Simulation summary

r2SCAN meta-GGA gives ZnS [P3m1] (-2.4% biaxial strain in the (11-20) plane) a hole mass (harmonic mean over directions) of 0.443 m_e, an energy relative to the unstrained cell of 10.52 meV/atom and a mean in-plane stress, positive in tension of -3.457 GPa. In the lab, unstrained ZnS (phase not stated) shows a hole mass of 0.59 m_e. GGA-PBEsol predicts that Cs6RbKHg4P4 [Cm] (remark: doubtful) has a hole mass (harmonic mean over directions) of 1.508 m_e.